[BEEF-vdW on rescaled rev-vdW-DF2 geometries] P at a subsurface interstitial site of Si-terminated C54-TiSi2(111), axes a < b < c, 1.5 P atoms/nm², most stable site up to 2.15 Å deep (remark: the same calculation in rev-vdW-DF2 missed its lab check on pure metals; the clean surface is partly reconstructed; a host atom moved far off its site; metastable, as a structure with a displaced host atom lies over 1 eV lower): incorporation energy of P with μ_P = E(PH3) − 3/2 E(H2) (gas-phase molecules, negative when exothermic) = 1.51 eV, energy referenced to phosphorus adsorbed on the surface = 2.29 eV
[r2SCAN+rVV10 on rescaled rev-vdW-DF2 geometries] Si-terminated tetragonal MoSi2(112) with subsurface interstitial N, 1.2 N atoms/nm², lowest-energy site within 2.15 Å below the surface (remark: the same calculation in rev-vdW-DF2 missed its lab check on pure metals): incorporation energy of N with μ_N = E(NH3) − 3/2 E(H2) (gas-phase molecules, negative when exothermic) = 2.01 eV, energy referenced to nitrogen adsorbed on the surface = 2.03 eV
[rev-vdW-DF2] interstitial H atom just below the stepped (321) surface of molybdenum, most stable subsurface site at depths of 2.15 to 4.3 Å, 1.8 H per nm² (remark: this method missed its lab check on pure metals): hydrogen absorption energy E_abs referenced to gas-phase 1/2 H2 (negative values are exothermic) = 0.56 eV, energy referenced to hydrogen adsorbed on the surface = 1.31 eV
[rev-vdW-DF2] interstitial N in the Ir(111) subsurface, 1.7 N atoms/nm², lowest-energy site within 2.15 Å below the surface (remark: this method missed its lab check on pure metals): incorporation energy of N with μ_N = E(NH3) − 3/2 E(H2) (gas-phase molecules, negative when exothermic) = 2.50 eV, energy referenced to nitrogen adsorbed on the surface = 1.94 eV
[rev-vdW-DF2] subsurface interstitial B under the Ru/Si-terminated CsCl-type RuSi(110) surface, 1.4 B atoms/nm², lowest-energy site within 2.15 Å below the surface (remark: this method missed its lab check on pure metals; a host atom moved far off its site): incorporation energy of B with μ_B = E(BH3) − 3/2 E(H2) (gas-phase molecules, negative when exothermic) = 0.06 eV, energy referenced to boron adsorbed on the surface = 0.16 eV
[BEEF-vdW on rescaled rev-vdW-DF2 geometries] Si-terminated tetragonal WSi2(112) with subsurface interstitial H, most stable subsurface site at depths of 2.15 to 4.3 Å, 1.2 H per nm² (remark: the same calculation in rev-vdW-DF2 missed its lab check on pure metals): hydrogen absorption energy E_abs referenced to gas-phase 1/2 H2 (negative values are exothermic) = 1.20 eV, energy referenced to hydrogen adsorbed on the surface = 1.78 eV
[rev-vdW-DF2] interstitial B in the Rh(111) subsurface, 1.8 B atoms/nm², lowest-energy site within 2.15 Å below the surface (remark: this method missed its lab check on pure metals): incorporation energy of B with μ_B = E(BH3) − 3/2 E(H2) (gas-phase molecules, negative when exothermic) = -1.55 eV, energy referenced to boron adsorbed on the surface = -0.25 eV
[RPBE on rescaled rev-vdW-DF2 geometries] interstitial O atom beneath the NbSi2(10-12) surface with Si termination, 1.0 O atoms/nm², lowest-energy site within 2.15 Å below the surface (remark: the same calculation in rev-vdW-DF2 missed its lab check on pure metals): ΔE_abs of O vs. gas-phase H2O − H2 (negative = exothermic) = 1.09 eV, energy referenced to oxygen adsorbed on the surface = 2.17 eV